DFT results

Task: estimate the PBE result for SnSiO4 (No. 4).
Answer: shortest distance from Si to its first shell of neighbours 1.627 Å and longest distance from Si to its first shell of neighbours 1.641 Å

Task: estimate the r2SCAN result for Ti4AlSi3 (No. 6).
Answer: shortest distance from Si to its first shell of neighbours 2.407 Å and longest distance from Si to its first shell of neighbours 2.812 Å

Q: What does PBEsol give for Si4C3Ge (No. 8)?
A: The shortest distance from Si to its first shell of neighbours is 1.894 Å and the longest distance from Si to its first shell of neighbours is 2.090 Å.

Task: estimate the PBEsol result for HfZrNi2Si4 (No. 6).
Answer: shortest distance from Si to its first shell of neighbours 2.343 Å and longest distance from Si to its first shell of neighbours 2.917 Å

Task: estimate the PBEsol result for zirconium(IV) silicate (ZrSiO4) (No. 186) (+3% isotropic strain within the (0001) plane) (remark: doubtful).
Answer: shortest distance from Si to its first shell of neighbours 1.634 Å and longest distance from Si to its first shell of neighbours 1.639 Å

Q: What does PBEsol give for IrPt3Ni4Si8 (Pm)?
A: The shortest distance from Si to its first shell of neighbours is 2.256 Å and the longest distance from Si to its first shell of neighbours is 2.857 Å.